NiCuSb₂(101̄0) slab (P3̄m1, No. 164), 3.5 Å thick film / LDA / surface energy 0.80 J/m2
ordered In₀.₅Ga₀.₅O(112̄0) slab (R3̄m, No. 166), 6.0 Å thick film / r2SCAN+D3(BJ)-ATM (remark: doubtful: it includes the strain energy of another functional's geometry) / surface energy 1.40 J/m2
WCo₅Pt₆(010) slab (Cmmm, No. 65), 5.7 Å thick film / r2SCAN+rVV10 / surface energy 2.58 J/m2
Hf₄ZnInC₂(112̄0) slab (P6̄m2, No. 187), 6.5 Å thick film / PET-MAD-S 1.6 (machine-learned potential) / surface energy 2.23 J/m2